Computed values

Zr3Cu8 in Pnma | r²SCAN | occupation n_4d per Zr atom 3.3 | occupied Zr 4d band center relative to the Fermi level -2.23 eV | occupation n_3d per Cu atom 9.7 | occupied Cu 3d band center relative to the Fermi level -3.37 eV